Calculated properties

Task: estimate the PBEsol ΔSCF on r2SCAN geometries result for a rhenium–vacancy defect pair (ReW–VSe) in 2H-tungsten diselenide (2H polytype, at the measured lattice, charge +1, atom: W with 5 Se at 2.49 to 2.53 Å and 1 Re at 3.07 Å, 2.5 Å from the defect) (remark: such values missed their lab check, which had only other elements; less sure, as charge may have moved towards the hole).
Answer: W 4f core-level shift relative to the perfect crystal 0.45 eV

Task: estimate the HSE06 ΔSCF on r2SCAN geometries result for W on Hf's site next to a vacancy of O in HfZrO4 (Pc) (polar orthorhombic phase, Hf and Zr in alternate (001) planes, charge +2, on the O site with 2 Hf at 2.13 to 2.25 Å and 2 Zr at 2.13 to 2.26 Å, atom: W with 6 O at 1.85 to 2.19 Å, part of the defect) (remark: such values missed their lab check, which had only other elements; the ground state's spin is unsure).
Answer: W 4f core-level shift with respect to W_Hf in the +2 charge state -2.07 eV

Q: What does PBEsol ΔSCF on HSE06+D3(BJ) geometries give for a W atom (bonded to 1 H at 1.86 Å and 5 Se at 2.50 to 2.53 Å; bonded to the added H; 3.1 Å into the monolayer WSe2 from the other interface) at a Se vacancy with added 2 H (charge -1; spin moment 1 μB; 2.0 Å into the monolayer WSe2 from the interface) in a stack of amorphous HfO<sub>2</sub>/monolayer WSe<sub>2</sub> stack (remark: atoms' shifts narrowly missed their lab check; one small model of the interface; the mean of any spin-split line)?
A: The ΔE<sub>B</sub>(W 4f) relative to the same atom in the defect-free system is -0.55 eV.

Q: What does r2SCAN ΔSCF give for C on O's site next to W on Hf's site in monoclinic HfO2 (P21/c) (charge 0, on the O site with 3 Hf at 2.04 to 2.14 Å, atom: W with 1 C at 1.77 Å and 6 O at 2.02 to 2.47 Å, part of the defect) (remark: such values missed their lab check, which had only other elements)?
A: The W 4f core-level shift with respect to W_Hf in the +2 charge state is -3.06 eV, the initial-state contribution to the W 4f core-level shift relative to substitutional W on the Hf site in charge state +2 is -3.09 eV and the final-state contribution to the W 4f core-level shift relative to W on the Hf site in charge state +2 is 0.03 eV.

Task: estimate the r2SCAN ΔSCF result for a W atom (bonded to 2 O at 2.02 to 2.10 Å and 7 W at 2.67 to 3.20 Å; bonded to the added O; in the electrode's outer plane) at interstitial O (1.3 Å outside the electrode's outer plane) in a stack of W(110)–amorphous Al<sub>2</sub>O<sub>3</sub>–W(110) junction with O added at an areal density of 6.2 nm⁻² (remark: atoms' shifts narrowly missed their lab check; one small model of the interface; the stack has a lower, rebuilt form).
Answer: ΔE<sub>B</sub>(W 4f) relative to the same atom in the defect-free system 0.58 eV

Task: estimate the LAK ΔSCF on r2SCAN geometries result for a W atom (bonded to 1 O at 2.09 Å, 6 W at 2.50 to 3.14 Å and 1 La at 3.41 Å; bonded to the added La; in the electrode's outer plane that the polarization points towards) at La on Hf's site (2.4 Å into the orthorhombic Hf0.5Zr0.5O2 from the electrode's outer plane that the polarization points towards) in a stack of W(001)/orthorhombic Hf<sub>0.5</sub>Zr<sub>0.5</sub>O<sub>2</sub>/W(001) stack (remark: atoms' shifts narrowly missed their lab check; one small model of the interface).
Answer: ΔE<sub>B</sub>(W 4f) relative to the same atom in the defect-free system -0.12 eV